We ran r²SCAN molecular dynamics on a knocked-on sulfur atom in MoS₂ (2H polytype, 3 Mo bonds, 150-atom cell, 0 K, lattice relaxed with r2SCAN+rVV10, recoil direction [-1 0.24 0.76 0.03], 38° from a bond, straight path passing 0.9 Å from the S atom 3.0 Å ahead, single trajectory, initial kinetic energy 18.8 eV) and found that its PE at 4.27 fs, referenced to the perfect lattice is 1.45 eV, its PE at 5.37 fs, referenced to the perfect lattice is 2.34 eV, its PE at 7.67 fs, referenced to the perfect lattice is 4.71 eV, its PE at 11.56 fs, referenced to the perfect lattice is 8.12 eV, its PE at 17.62 fs, referenced to the perfect lattice is 7.95 eV and its PE at 27.36 fs, referenced to the perfect lattice is 7.70 eV.
When a recoiling P atom in InP in F-43m (bonded to 4 In, 144-atom cell at 0 K, kicked about 3° off [-1-1-1], 3° from pointing at a bonded neighbour, on a line that passes 0.1 Å from the In atom 2.5 Å ahead, one trajectory after a recoil of 17.2 eV) is calculated with r²SCAN molecular dynamics (remark: may be off, as a trajectory didn't conserve energy well), the PE at 39.32 fs, referenced to the perfect lattice is 2.90 eV, the PE at 57.67 fs, referenced to the perfect lattice is 4.79 eV, the PE at 87.47 fs, referenced to the perfect lattice is 11.58 eV, the PE at 132.72 fs, referenced to the perfect lattice is 12.56 eV, the PE at 195.33 fs, referenced to the perfect lattice is 13.61 eV and the PE at 289.25 fs, referenced to the perfect lattice is 13.12 eV.
We ran RPBE on r²SCAN geometries on a knocked-on nitrogen atom in Si₂N₂O (sinoite-type, a > b > c, coordinated by 3 Si, 200-atom cell, T = 0 K, initial velocity along [-0.17 1 -0.64], 54° from a bond vector toward a neighbor, aimed to miss the Si atom 1.0 Å ahead by 1.4 Å, one run at a recoil energy of 17.2 eV) (remark: not checked against measurements) and found that its maximum potential energy along the trajectory relative to the perfect crystal is 13.42 eV.
When a recoiling B atom in BN (hexagonal BN structure, bonded to 3 N, 192-atom cell at 0 K, at r2SCAN+rVV10's lattice, kicked along [-0.54 -0.46 1 0.4], 43° from pointing at a bonded neighbour, on a line that passes 0.8 Å from the B atom 5.0 Å ahead, one trajectory after a recoil of 32.6 eV) is calculated with PBEsol on r²SCAN geometries (remark: not checked against measurements), the maximum potential energy along the trajectory relative to the perfect crystal is 25.23 eV.
When a knocked-on indium atom in ordered In₀.₅Ga₀.₅As (CuAu-ordered ZB, knock-on atom with 4 As neighbours, 144-atom box at 0 K, recoil direction [-0.52 -0.3 1], 24° off the nearest bond, undeflected path passing 1.1 Å from the As atom 2.4 Å ahead, single 17.2 eV recoil run) is calculated with r²SCAN molecular dynamics, the PE at 73.37 fs, referenced to the perfect lattice is 8.21 eV, the PE at 115.82 fs, referenced to the perfect lattice is 12.07 eV, the PE at 167.99 fs, referenced to the perfect lattice is 12.19 eV, the PE at 250.49 fs, referenced to the perfect lattice is 13.58 eV, the PE at 377.99 fs, referenced to the perfect lattice is 10.14 eV and the PE at 557.99 fs, referenced to the perfect lattice is 9.74 eV.
We ran RPBE on r²SCAN geometries on a knocked-on tellurium atom in Sb₂Te₃ (tetradymite, CN = 6 (Sb), 140-atom cell, T = 0 K, r2SCAN+rVV10 cell parameters, knock-on direction ≈3° off [101̄0] and 36° off the line to a bonded neighbour, straight path missing the Sb atom 2.6 Å ahead by 1.9 Å, E_PKA = 10.9 eV, single trajectory) (remark: not checked against measurements) and found that its maximum potential energy along the trajectory relative to the perfect crystal is 7.80 eV.
When a knocked-on gallium atom in GaN in #186 (WZ, 4 bonds to N, 192-atom cell, 0 K, knock-on ≈3° off [0001̄], 69° from head-on with a bonded atom, impact parameter b = 0.2 Å to N 3.2 Å ahead, E_PKA = 51.4 eV, single run) is calculated with r²SCAN molecular dynamics, the PE at 650.73 fs, referenced to the perfect lattice is 17.06 eV.
When a knocked-on gallium atom in GaP in #216 (13.1 eV transferred to an atom coordinated to 4 P, single event, 144 atoms per cell, 0 K, initial momentum along [0.27 -0.77 1], 48° off the direction to a bonded atom, Ga lying 3.8 Å downrange at a lateral offset of 0.9 Å) is calculated with HSE06 on r²SCAN geometries (remark: not checked against measurements), the maximum potential energy along the trajectory relative to the perfect crystal is 10.23 eV.